DFT results

Q: What does HSE06 give for InZn₂HfLi₂ in I4/mmm, no. 139 (remark: doubtful)?
A: The energy of mixing from Li2HfZn3 and Li2HfIn3 in the P4/mmm structure is -3.061 meV/atom.